At the DFT-PBEsol level, a B-on-Si substitution in α-cristobalite silica in P41212, #92 (1 in every 8 substituted) (remark: doubtful) shows a change in average atomic volume of -5.812 %.
At the PBE+D3(BJ) level, vanadium diselenide (VSe2) in P-3m1, #164 (remark: not the ground state) shows an atomic volume of 19 Å³ per atom.
According to DFT-PBEsol, the (11-20) ordered Hg0.4Zn0.6S surface in R3m, #160 (slab thickness = 7.8 Å) has a valence band maximum below the vacuum level of 5.9 eV.
At the B3LYP level, ordered ScMg0.5Zn0.5AlO4 in Imm2, #44 (remark: doubtful: it includes the strain energy of another functional's geometry) shows a ΔE_mix vs. Imma ScZnAlO4 and Imma ScMgAlO4 of -1.203 meV per atom.
According to DFT-PBE, the (001) Ta2NbGe6 surface in C222, #21 (slab thickness = 6.8 Å) has a surface energy σ of 1.8 J/m².
According to DFT (r2SCAN), MnZnAl4Te8 in P1, #1 has a highest spin magnetic moment among all atomic sites of 4.291 μ_B.
At the r²SCAN+D3(BJ) level, a Ge-on-In substitution (next to 3 P and 1 Sb) in ordered InP0.5As0.25Sb0.25 in R3m, #160 (1 in every 16 substituted) (remark: doubtful: it includes the strain energy of another functional's geometry) shows a substitution energy of 1.6 eV.
According to DFT-PBEsol, a neutral vacancy on the Hf sublattice in a sheet of Hf2ZrS6 (36 atoms/cell) (remark: doubtful: the moment doesn't fit the electron count, so bands are partly filled on this k-mesh) has a total magnetic moment per cell of 3 μ_B and a highest spin magnetic moment among all atomic sites of 0.240 μ_B.
At the HSE06@PBE level, an isolated sheet of triarsenic acid (H5As3O10) in P-1, #2 (1L) shows a calculated smallest valence-to-conduction band gap at the same k-point of 5.274 eV.
According to PBE+D3, ordered In0.5Ga0.5S0.5Se0.5 in R3m, #160 has an electron effective mass m* of 0.12 m_e.
At the SevenNet-l3i5 (machine-learned potential) level, the (10-10) surface of NiAs-type RhBi in P63/mmc (10.9 Å film) shows a surface energy σ of 0.7 J/m².
At the DFT-PBE level, Al6As5P in Cm, #8 shows a K0 of 70 GPa.